Simulation summary

| Compound | Symmetry | System | Method | Remark | Energy of formation [eV] |
|---|---|---|---|---|---|
| IrPt₃Ge₄ | Pm | neutral Va_{Pt} defect (site 1 of 3), 32 atoms per supercell, pure elements as reference | PBEsol | - | 1.31 |
| Sr₅Ge₂Sb | Fmmm | neutral Sb_{Ge} defect, 32 atoms per supercell, pure elements as reference | r2SCAN+SOC | doubtful: it includes the strain energy of another functional's geometry | -0.72 |
| Mo₂Si | I4/mcm | neutral Va_{Si} defect, supercell of 24 atoms, under silicon-rich conditions | PBEsol | - | 2.82 |
| K₆MnTe₄ | P6₃mc | neutral Va_{Te} defect (8-fold site), 44 atoms per supercell, pure elements as reference | SOGGA | doubtful: it includes the strain energy of another functional's geometry | 3.40 |